Simulation summary

ordered Mg0.5Zn0.5Se (space group R3m), -1.5% [0001] uniaxial strain by PET-OMAD-S+D3(BJ) (machine-learned potential) -> energy relative to the unstrained cell 1.194 meV/atom, uniaxial stress, positive in tension -1.076 GPa
In5GaSe6, sheet, +1.2% biaxial strain in its plane by PET-OMAD-S (machine-learned potential) -> energy relative to the unstrained cell 2.078 meV/atom, mean in-plane stress, positive in tension 0.797 N/m